Crystal & Symmetry & Case & Method & Volume [Å³ per atom] \\
\hline
Mg8SSe7 & P3m1 & - & HSE06 & 25.8 \\
MnFeCoNi & R3m & - & PET-OMat-S (machine-learned potential) & 10.7 \\
Sc$_{3}$Co$_{2}$Zn & P4/mmm & magnetic ordering: ferromagnetic & PBEsol & 15.7 \\
NbAgCu$_{4}$ & F$\bar{4}$3m & - & MS1 & 13.1 \\